Computed values

At the harmonic transition-state theory on RPBE//rev-vdW-DF2 level, the elementary step MoO₂F₂* → MoOF₂* + O* on CO-covered Mo(110) with 10.7 preadsorbed CO per nm² (slab area 1.12 × 10⁻¹⁴ cm² per cell) (remark: the layer rearranges into a higher form than its reference, and a lower one may exist; any barrier to entering the layer is left out; may be too fast, as any rise to the separated fragments isn't counted) shows a log10 of the reactive uptake coefficient at 300 °C, excluding site blocking by the layer of -19.8.

At the harmonic transition-state theory on optB88-vdW//rev-vdW-DF2 level, the reaction ScCp3* → Sc(cyclo[CCHCHCHCH])Cp2* + H* on Al/Sc-terminated Al3Sc(111) precovered with 6.9 H per nm² (2.03 nm² cell) (remark: the same calculation in rev-vdW-DF2 missed its lab check on clean surfaces' barriers; the surface itself rearranges; the search may have missed a lower arrangement of the layer; any barrier to entering the layer is left out; only an estimate, as no saddle converged; may be too fast, as any rise to the separated fragments isn't counted) shows a log10 of the reactive uptake coefficient at 300 °C, excluding site blocking by the layer of -0.2.

According to harmonic transition-state theory on optB88-vdW//rev-vdW-DF2, the reaction Rh(CH2CHCHCH2)(Cp)* → Rh(CH2CHCCH2)(Cp)* + H* on Rh(111) precovered with 10.2 O per nm² (slab area 1.57 × 10⁻¹⁴ cm² per cell) (remark: the same calculation in rev-vdW-DF2 missed its lab check on clean surfaces' barriers; any barrier to entering the layer is left out; may be too fast, as any rise to the separated fragments isn't counted) has a log10 of the reactive uptake coefficient at 300 °C, excluding site blocking by the layer of -0.1.

According to harmonic transition-state theory on rev-vdW-DF2, the reaction Ir(EtCp)(CO)2* → Ir(CO)2* + (EtCp)* on Ir(111) precovered with 5.6 NH per nm² (slab area 1.61 × 10⁻¹⁴ cm² per cell) (remark: this method missed its lab check on clean surfaces' barriers; the layer has a lower arrangement that the search missed; the barrier may be too high, as the path starts above the reactants' lowest state; the layer rearranges into a higher form than its reference, and a lower one may exist; the search may have missed a lower arrangement of the layer; no saddle, and the path may rise further; may be too fast, as any rise to the separated fragments isn't counted) has a log10 of the reactive uptake coefficient at 300 °C, excluding site blocking by the layer of 0.0.

At the harmonic transition-state theory on optB88-vdW//rev-vdW-DF2 level, the surface reaction Si₃H₈* → SiH₃SiHSiH₃* + H* over NiSi(111) (Ni/Si termination) at an iPr-amd coverage of 1.3 per nm² (1.54 nm² cell, iPr-amd: N,N'-diisopropylacetamidinate) (remark: the same calculation in rev-vdW-DF2 missed its lab check on clean surfaces' barriers; a lower path, on which other bonds change too, may exist) shows a log10 of the reactive uptake coefficient at 300 °C, excluding site blocking by the layer of -3.9.

At the harmonic transition-state theory on optB88-vdW//rev-vdW-DF2 level, the reaction Ru(cymene)(chd)* → Ru(cyclo[CH2CHCHCHCHCH])(cymene)* + H* on Ru(10-15) precovered with 0.6 cymene per nm² (1.69 nm² cell, chd: 1,3-cyclohexadiene, cymene: p-cymene) (remark: the same calculation in rev-vdW-DF2 missed its lab check on clean surfaces' barriers; the barrier may be far too high, as the path may not begin at the reactant's lowest pose; the layer rearranges into a higher form than its reference, and a lower one may exist; the search may have missed a lower arrangement of the layer; may be too fast, as any rise to the separated fragments isn't counted) shows a log10 of the reactive uptake coefficient at 300 °C, excluding site blocking by the layer of 0.0.

At the harmonic transition-state theory on RPBE//rev-vdW-DF2 level, the reaction Ni(iPr-amd)2* → Ni(iPr-amd)* + iPr-amd* on Al/Ni-terminated NiAl(110) precovered with 1.8 CH3CH(CH2)CH3 per nm² (1.64 nm² cell, iPr-amd: N,N'-diisopropylacetamidinate) (remark: the barrier may be far too high, as the path may not begin at the reactant's lowest pose; the surface itself rearranges; the layer rearranges into a higher form than its reference, and a lower one may exist; any barrier to entering the layer is left out; may be too fast, as any rise to the separated fragments isn't counted) shows a log10 of the reactive uptake coefficient at 300 °C, excluding site blocking by the layer of -44.3.

At the harmonic transition-state theory on rev-vdW-DF2 level, the reaction Ti(CH3CH(CH3)O)4* → Ti(CH3CH(CH3)O)3(CH3C(CH3)O)* + H* on Si-terminated C54-TiSi2(111) precovered with 7.7 CH3 per nm² (slab area 1.82 × 10⁻¹⁴ cm² per cell) (remark: this method missed its lab check on clean surfaces' barriers; the surface itself rearranges; a lower path may have been missed; may be too fast, as any rise to the separated fragments isn't counted) shows a log10 of the reactive uptake coefficient at 300 °C, excluding site blocking by the layer of -16.9.